At the r2SCAN+rVV10 level, Sc3InSe4 [Pmm2] shows a formation energy of -1.69 eV/atom.

According to DFT (r2SCAN), cubic Co₆NiGe [Fm-3m] has a formation energy of 0.05 eV/atom.